Calculated properties

At the r2SCAN+rVV10 level, ordered SrTe₀.₇₅Se₀.₂₅(10-1) surface in P2/c (outermost layer Sr₄Te₃Se, subsurface Sr₄Te₃Se, from the bulk band edges) shows an EA of 2.5 eV. According to r2SCAN+U, the (01-12) surface of ilmenite-type MnSnO3 in R-3 (ending in O over O and Mn) has a change in distance of the outermost O atoms from the slab midplane on relaxation of -0.05 Å. According to DFT-r2SCAN, the (100) surface of PtZn2Al6 in Immm (ending in PtZn2Al6 over PtZn2Al6) has a change in distance of the outermost Pt atoms from the slab midplane on relaxation of -0.10 Å and a change in distance of the outermost Zn atoms from the slab midplane on relaxation of 0.11 Å. According to r2SCAN+rVV10, C₅H₉Cl₅MoNO₂(100) surface in P2₁ (outermost layer H, subsurface H, a half layer of H, 2 C, a half layer of H, OH and Cl, from the bulk band edges) has an E_vac − E_VBM of 5.5 eV. At the r2SCAN+rVV10 level, CsTbS₂(10-11) surface in R-3m (outermost layer a half layer of Cs, subsurface S) shows a change in distance of the outermost Cs atoms from the slab midplane on relaxation of 0.41 Å. According to DFT-r2SCAN, Y₂Ir₃Si₅(021) surface in Ibam (outermost layer Y₂Ir₃Si₅, subsurface Y₂Ir₃Si₅) has a tensile surface stress τ averaged over in-plane directions of 2.6 N/m. At the r2SCAN on a learned potential's paths level, Zn migration by the vacancy mechanism in ZnBeSe2 in I-42d (charge: 2, path: the easiest) shows a barrier height for migration of 0.98 eV. According to DFT-HSE06, LaI3 in Cmcm has a computed band gap of the monolayer of 3.05 eV. According to DFT-r2SCAN, La₄Pt₂Bi(010) surface in Cmcm (outermost layer a half layer of La, subsurface La) has a change in distance of the outermost La atoms from the slab midplane on relaxation of -0.43 Å. At the r2SCAN+rVV10 with HSE06 band edges level, antimony on the tellurium site (Sb_Te) in rhombohedral Sb₂Te₃ (direct coordinates 0 0 0.21, Wyckoff symbol 6c) shows an acceptor level (0/1-) above Ev of 0.00 eV and an acceptor level (0/1-) below Ec of 0.43 eV. According to DFT-r2SCAN, NiRh₃Ga₂(0001) surface in P-3m1 (outermost layer a half layer of Rh, subsurface Ga) has a μ_loc (topmost Rh atoms) of 0.42 μB and a μ_loc (topmost Ni atoms) of 0.95 μB. At the DFT-HSE06 level, the vacancy–oxygen complex (V_Ge–Oᵢ) in zinc blende Si₀.₅Ge₀.₅ in F-43m (ordered alloy) (remark: v_Ge–O_i(-2) can rearrange into a lower defect; the host may rearrange around v_Ge–O_i(-2); v_Ge–O_i can rearrange into a lower defect; v_Ge(-3) can rearrange into a lower defect) shows a binding energy for Fermi level at the conduction band minimum (positive means attraction) of 2.41 eV. According to DFT-HSE06, Ho(OH)₃(11-20) surface in P6₃/m (outermost layer 2 H, subsurface O and O, from the bulk band edges) (remark: 4f levels left out) has an E_vac − E_VBM of 6.5 eV. At the DFT-r2SCAN level, the (20-1) surface of KTi5Se8 in C2/m (ending in half a plane of K over Se) shows a change in distance of the outermost K atoms from the slab midplane on relaxation of -0.49 Å. According to DFT-HSE06, aluminum at the zinc position (Al_Zn) in ordered ZnTe₀.₁₂₅Se₀.₈₇₅ in F-43m (reduced coordinates (0.13, 0.13, 0.13), position 16e) has a donor level (1+/0) above Ev of 2.05 eV and a donor level (1+/0) below Ec of 0.02 eV. At the r2SCAN with HSE06 band edges level, a hafnium vacancy (V_Hf) in ordered Hf₀.₂₅Zr₀.₇₅O₂ in I-42m shows a no. of unpaired electrons for defect charge -4 of 0.00. According to r2SCAN+rVV10 with HSE06 band edges, an oxygen vacancy (V_O) in C₁₂H₁₆CaK₂N₁₂O₁₆ in C2/m (Wyckoff site 4h, x = 0, y = 0.39, z = 0.5, in equilibrium with the competing phases the compound would decompose into) (remark: further charges may be stable) has a ΔEf(q = +2) with the Fermi energy at the VBM of -0.61 eV, a ΔEf(q = +1) with the Fermi energy at the VBM of 0.55 eV, a ΔEf(q = 0) with the Fermi energy at the VBM of 2.03 eV and a ΔEf(q = -1) with the Fermi energy at the VBM of 7.62 eV. At the DFT-r2SCAN level, the (110) surface of Pt2Mo-type VNi2 in Immm (ending in VNi2 over VNi2) shows a change in distance of the outermost Ni atoms from the slab midplane on relaxation of -0.05 Å and a change in distance of the outermost V atoms from the slab midplane on relaxation of -0.01 Å. At the DFT-r2SCAN level, beta-Si₃N₄(0001) surface (outermost layer Si₃N₄, subsurface Si₃N₄, from the bulk band edges) shows an EA of 1.1 eV. In the lab, Si3N4 (amorphous) shows an electron affinity of 2.1 eV. According to DFT-r2SCAN, the (0001) surface of Zr5Al3C in P63/mcm (ending in half a plane of Zr2C over Zr3Al3) has a work function φ of 3.5 eV. At the DFT-HSE06 level, the (001) surface of SrGa2O4 in P21/c (ending in 3 O over O, from the bulk band edges) shows an E_vac − E_VBM of 7.5 eV. According to DFT-r2SCAN, Sc₂InSe₄(023) surface in Cmcm (outermost layer a half layer of Se, subsurface Se and Se) has a change in distance of the outermost Se atoms from the slab midplane on relaxation of -0.25 Å. According to DFT-HSE06, a random substitutional alloy of MgW₀.₁Mo₀.₉O₄ in P2/c has a computed SOC-corrected band gap of 4.00 eV, a computed minimum vertical gap between the valence and conduction bands of 4.00 eV and a computed band gap bowing parameter of 0.55 eV. According to DFT-HSE06, BaFeN₂(010) surface in Cmce (outermost layer Fe, subsurface 2 N, from the bulk band edges) has an EA of 2.9 eV.